Calculated properties

MoO$_{22}$V$_4$W$_3$ in P1, #1 | r2SCAN+rVV10 | computed minimum direct band gap 1.51 eV
CF$_{12}$O$_2$Te$_2$ (13$\bar{1}$) in C2/m, #12 | r2SCAN+rVV10 | surface energy γ 0.12 J m-2
AcNO$_2$Zr in Pna2$_1$, #33 | r2SCAN meta-GGA | signed distance to the hull of all other phases (positive above) -28 meV per atom
AgS$_3$Ta in Pnma, #62 | r2SCAN meta-GGA | K$_0$ 31 GPa
AlHf$_2$Ni$_2$Sb in I$\bar{4}$2d, #122, temperature: 300, doping: 20 | r2SCAN meta-GGA | computed E$_g$ with SOC (negative values indicate band overlap) 0.59 eV
pyrite-type MgSe$_2$ | r2SCAN+rVV10 | magnetic moment per atom 0.00 μB/atom
BaSr4Te5 in I4/mmm | r2SCAN+rVV10 | magnetic moment per atom 0.00 μB/atom
Bi$_2$Cs$_2$Li$_5$ in P$\bar{3}$m1, #164 | r2SCAN+rVV10 | formation energy -0.51 eV/atom
Sc5Mg12Al in P31m | r2SCAN meta-GGA | computed band-gap energy 0.00 eV
Ga$_3$In$_5$N$_8$ in P$\bar{4}$, #81 | r2SCAN meta-GGA | formation energy -0.27 eV/atom
GeS$_4$Yb$_2$ in Pnma, #62 | r2SCAN+rVV10 (remark: the magnetic order is undecided) | largest local moment 0.15 Bohr magnetons | magnetization 0.00 T | ferromagnetic stabilization energy relative to the lowest competing magnetic order -1 meV per magnetic atom
Sc6Rh8Pb3 in P4/mmm, (001) surface | r2SCAN meta-GGA (remark: on (001), nearest to Pb) | r2SCAN E$_{act}$ for surface dissociation of H$_2$O (gas-phase initial state) 1.77 eV | activation barrier E$_a$ for H$_2$O(ads) dissociation calculated with the r2SCAN functional 1.88 eV | E$_{TS}$ for H$_2$O dissociation in r2SCAN 1.77 eV
Pr5Si4 in P6/mmm, (0001) surface | r2SCAN meta-GGA | surface energy γ 1.17 J m-2
CaLu$_2$S$_5$SeZr in P1, #1 | DD-r2SCANH with spin-orbit coupling | computed band-gap energy 3.07 eV
AlGaMgN$_4$Sn in P$\bar{4}$2$_1$c, #114 | r2SCAN meta-GGA | K$_0$ 160 GPa
AsLa$_3$Te$_3$ in I4$_1$32, #214 | r2SCAN+rVV10 | mean atomic volume 36.8 Å^3/atom
Ag$_3$CdGa$_2$Te$_6$ in Pm, #6 | r2SCAN meta-GGA | shear modulus of elasticity 12 GPa | Young's modulus 33 GPa
C$_7$PbSnTa$_6$Zr$_3$ in P3m1, #156 | a learned potential, on a structure that the potential relaxed and DFT didn't | volume of the MLFF-optimized structure without DFT optimization 13.88 Å^3/atom | formation energy from a machine-learning potential on its own relaxed structure without DFT relaxation -0.743 eV/atom | ΔE$_{MLIP}$ vs. competing phases (MLIP-relaxed, not DFT-relaxed) 50 meV per atom
BiIn3Se6 in C2/m | r2SCAN+rVV10 | mean atomic volume 27.4 Å^3/atom
BH$_4$In in P4$_2$/nmc, #137 | r2SCAN meta-GGA | magnetic moment per atom 0.00 μB/atom
rock-salt titanium(III) nitride | DFT-LDA | magnetic moment per atom 0.00 μB/atom
B14As3P11 in R3m | r2SCAN+rVV10 | shear modulus of elasticity 165 GPa | Young's modulus 372 GPa
double perovskite strontium yttrium niobate | r2SCAN meta-GGA | mass per unit volume 5.34 g/cm^3 | signed distance to the hull of all other phases (positive above) -34 meV per atom | cohesive energy per atom 6.51 eV/atom
double perovskite cesium sodium indium chloride | r2SCAN+rVV10 | stabilisation energy of the self-trapped hole relative to the delocalised hole 0.82 eV | single-particle level of the hole polaron measured from the VBM 2.54 eV
Bi$_4$C$_3$Pb$_2$Zr$_6$ in C2/m, #12 | r2SCAN meta-GGA | magnetic moment per atom 0.00 μB/atom
BiO$_4$Sc in I4$_1$md, #109 | r2SCAN+rVV10 | mass per unit volume 6.85 g/cm^3 | signed distance to the hull of all other phases (positive above) 40 meV per atom | cohesive energy per atom 5.21 eV/atom
MnO$_{11}$P$_4$ in Cmme, #67 | r2SCAN+U+rVV10 | K$_0$ 36 GPa
Ag$_{13}$CuGa$_7$In$_7$O$_{28}$ in P3, #143 | r2SCANh | computed band-gap energy 1.48 eV
RhSb$_3$Y$_3$ in P3m1, #156 | DFT (PBEsol) | mass per unit volume 6.63 g/cm^3 | signed distance to the hull of all other phases (positive above) 59 meV per atom | D(E$_F$) 0.36 per eV per atom
As$_2$In$_3$ in P$\bar{3}$m1, #164 | r2SCAN+rVV10 | mean atomic volume 27.1 Å^3/atom
GaAlAs2 in Pna21, start: r²SCAN | G0W0@r2SCAN | smallest direct energy gap from single-shot GW with r²SCAN orbitals and eigenvalues 2.20 eV | G₀W₀/r²SCAN gap difference E$_g$(direct) − E$_g$(fundamental) 0.00 eV
Ba$_2$Fe$_4$Nd$_2$O$_{11}$ (010) in Cmmm, #65 | r2SCAN+U | surface energy γ 1.11 J m-2